Crystal, Space group, System, experimental value, Theory, Remark, Result
Mg3ZnO4, Pm-3m, -1.2% uniaxial strain along [111], -, RPBE, -, volume 10 Å³/atom
InTeI, -, "sheet, +0.75% uniaxial strain along a shortest lattice vector", -, HSE06@PBE, -, computed band gap 2.7 eV
ordered Ba₀.₅Sr₀.₅H₂, "P4/mmm, #123", -, -, DFT-PBEsol, -, mean electron mass 0.48 m_e
InBP₂, "R3m, #160", ε_biax = -2.4% in the (0001) plane, -, PET-MAD-S 1.6 (machine-learned potential), -, "energy relative to the unstrained cell 9.990 meV/atom; mean in-plane stress, positive in tension -3.597 GPa"
YSc₂GaN₄, "C2/m, #12", -2.4% strain applied along the [001] axis, -, DFT-PBEsol, -, volume 12 Å³/atom
B2 MgAg, "Pm-3m, #221", -, "band gap = 0 eV (metallic, no gap)", AM05, -, computed band gap 0.0 eV
Ba2ZrSnO6, Fm-3m, +1.2% shear strain between [001] and [110], -, DFT-r2SCAN, -, static permittivity 24
SnSi5, P3m1, -2.4% biaxial strain in the (0001) plane, -, DFT-r2SCAN, -, strain normal to the (0001) plane 1.033 %
HfPdTe₄, "P2/m, #10", -, -, r2SCAN+rVV10, -, lattice constant a 6.319 Å; lattice constant b 4.017 Å; lattice constant c 6.722 Å; density 7.742 g/cm³; mean distance to the nearest neighbour 2.768 Å; β of the conventional cell 91.45 °
ordered Zn₀.₅Cd₀.₅Sn₂O₃, "Cm, #8", ε_biax = +0.75% in the (010) plane, -, DFT-PBE, -, longest distance from O to its first shell of neighbours 2.341 Å; strain normal to the (010) plane -0.109 %
Cd7Sn, P4/mmm, -, -, SCAN, doubtful: it includes the strain energy of another functional's geometry, energy of formation 0.1 eV/atom
Zn6SSe2Te3, P3m1, -, -, PET-OMat-S (machine-learned potential), -, lowest optical phonon at the zone centre (negative if imaginary) 27.61 cm⁻¹